Calculations on the barium yttrium niobium oxide Ba2YNbO6 [Fm-3m] with r²SCAN yield a heat of formation of -3.4 eV/atom.
Calculations on SnSeS [Imma] with DFT-LDA (remark: doubtful: it includes the strain energy of another functional's geometry) yield a heat of formation of -0.4 eV/atom.
With optB86b-vdW, we obtain for TiSe [Pnma] (remark: doubtful: it includes the strain energy of another functional's geometry) a heat of formation of -1.2 eV/atom. In experiments on TiSe (phase not stated), the formation enthalpy is -222 kJ/mol (298.15 K, provisional value, uncertainty 42 kJ/mol, phase homogeneity range uncertain, calorimetry).
Calculations on ilmenite CdTiO3 [R-3] with BLYP yield a heat of formation of -2.6 eV/atom. Experimentally, it has a formation enthalpy of -1186.6 kJ/mol (hexagonal, 298 K).
Calculations on the cesium sodium oxide CsNa3O2 [C2/m] with GGA-PBEsol yield a heat of formation of -1.1 eV/atom.
With MACE-MPA-0+D3(BJ) (machine-learned potential), we obtain for an isolated sheet of Sn3SiS8 [C2/m] (layer count 1) a heat of formation of -0.5 eV/atom.
With GGA-PBEsol, we obtain for HfTiSi4 [F222] (remark: doubtful: it includes the strain energy of another functional's geometry) a heat of formation of -0.6 eV/atom.
Calculations on LiNO3 [R-3c] with GGA-PBE yield a heat of formation of -1.0 eV/atom. Experiment gives it a formation enthalpy of -482.3 kJ/mol (trigonal, 298 K).
With GGA-PBE, we obtain for VMnCrAlO6 [R3] a heat of formation of -2.2 eV/atom.
Calculations on the W-Mo compound WMo2 [Fmmm] with PET-OMAD-S (machine-learned potential) yield a heat of formation of 0.0 eV/atom.
Calculations on the Ru-Cu-Al compound RuCuAl4 [P4/mmm] with SevenNet-0 (machine-learned potential) yield a heat of formation of -0.3 eV/atom.
With PET-OMat-S (machine-learned potential), we obtain for the Pt-Pd compound PtPd2 [I4/mmm] a heat of formation of 0.0 eV/atom.